Calculated properties

crystal	space group	theory	average interband dielectric loss factor ε″ over the 800–2500 nm band
CuFePt2	#47	r2SCAN	23